crystal; symmetry; system; theory; remark; result
TiMn2Te6 (titanium manganese telluride); C2/m; -; r2SCAN+rVV10; -; magnetic moment per atom 0.67 μB per atom
CsK2TlCl4 (cesium potassium thallium chloride); P2/m; under biaxial strain of +1% in the (010) plane; PET-OMat-S (machine-learned potential); -; cell volume per atom 36.3 Å³/atom
Li7Ni2; P-31m; -; HSE; -; enthalpy of formation 0.11 eV atom⁻¹
orthorhombic BeSiN2; Pna21; under biaxial strain of -1.5% in the (001) plane; TASK; -; theoretical direct gap E_g,dir 6.628 eV
Ge6S2SeTe3; C2/m; -; evGW0@r2SCAN; -; theoretical direct gap E_g,dir 0.243 eV
CsScS2 (cesium scandium sulfide); P63/mmc; P = 0.5 GPa; GGA-PBEsol; -; electron effective mass m* 0.52 m₀
Li2TeF6; P-31m; ordered, space group P-31m, 33% unlike pairs; GGA-PBEsol; doubtful; hole eff. mass (directional harmonic avg.) 2.877 m₀
Sc-Rh-Pt compound Sc3Rh2Pt; P4/mmm; under biaxial strain of -1% in the (001) plane; r2SCAN+SOC; doubtful: the k-mesh, or the interpolation on it, may be too coarse; "DOS near E_F (about ±0.2 eV) 0.396 states/eV per atom; total energy per atom referenced to zero strain 2.410 meV/atom; average in-plane normal stress (+ tensile, − compressive) -2.373 GPa"
C4H6N4O3S2; P-1; under biaxial strain of -1.5% in the (100) plane; DD-r2SCANH; -; theoretical band gap E_g 6.12 eV
NbV2Si; Ama2; +1% biaxial strain in the (100) plane; HSE; -; cell volume per atom 14.1 Å³/atom
Bi6O8S; R-3; P = 10 GPa; rev-vdW-DF2; -; theoretical direct gap E_g,dir 1.916 eV
ZrNb4; C2/m; -; r²SCAN; -; Debye characteristic temperature from elastic data 202.7 K